Simulation summary

3C-silicon carbide, pair made of a carbon vacancy and a phosphorus substitutional on silicon (V_C–P_Si), 3C polytype, charge 0, spin 1/2, about Cs symmetry, nucleus: Si with 4 C at 1.88 to 1.89 Å, 3.05 Å from the atom with the most spin, mean of 2 alike
functional: HSE06
N↑ − N↓ in the atom's Voronoi cell: 0.014 electrons
s-orbital spin population in the atom's PAW sphere: 0.002 electrons
integrated p spin density inside the atomic PAW sphere: 0.003 electrons
d-projected spin magnetization within the atom's PAW sphere: 0.003 electrons

monoclinic HfO2 (P21/c), Mg on Hf's site next to Ta on Hf's site, charge -2, spin 1/2, about C1 symmetry, nucleus: Hf with 7 O at 2.06 to 2.24 Å, 3.44 Å from the atom with the most spin
functional: PBEsol on HSE06 geometries
N↑ − N↓ in the atom's Voronoi cell: 0.024 electrons